Simulation summary

hybrid DFT (HSE06) gives defect complex V_In + 3 H near the heterointerface of an amorphous HfO2 film on amorphous In3GaZn2O8 (3.2 Å from interface 1 on the amorphous In3GaZn2O8 side) (remark: one site in one model; not checked against measurements) a binding energy (positive if bound) relative to 3 separate atoms of interstitial H 6.3 Å into the amorphous In3GaZn2O8, Fermi level at mid-gap of amorphous In3GaZn2O8 of 1.31 eV and an energy gained by binding 3 separate interstitial H atoms from 6.3 Å into a-In3GaZn2O8 (positive if bound), EF at the bottom of the a-In3GaZn2O8 conduction band of 2.52 eV.